DFT results

According to r2SCAN with independent particles and HSE06's gap, at 589 nm, Bi2W3O12 (P21/c) (gap: HSE06, wavelength: 589, thickness: 500) has a real part of the refractive index at 589 nm (provided the direct gap exceeds the photon energy) of 2.239 and an optical birefringence at λ = 589 nm (provided ħω is below the direct bandgap) of 0.076. At the r2SCAN with independent particles and G0W0's gap, at 589 nm level, S3Sc2 (Fddd) (gap: G0W0, wavelength: 589, thickness: 500) shows a real part of the refractive index at 589 nm (provided the direct gap exceeds the photon energy) of 2.69 and an optical birefringence at λ = 589 nm (provided ħω is below the direct bandgap) of 0.010. According to r2SCAN+U with independent particles and HSE06's gap, at 589 nm, LiMnO4Ti (Imma) (gap: HSE06, wavelength: 589, thickness: 50) has a real part of the refractive index at 589 nm (provided the direct gap exceeds the photon energy) of 2.22 and an optical birefringence at λ = 589 nm (provided ħω is below the direct bandgap) of 0.255. According to r2SCAN+U with independent particles and HSE06's gap, at 589 nm, Ni2InSbO6 (R3) (gap: HSE06, wavelength: 589, thickness: 500) has a real part of the refractive index at 589 nm (provided the direct gap exceeds the photon energy) of 2.087 and an optical birefringence at λ = 589 nm (provided ħω is below the direct bandgap) of 0.027.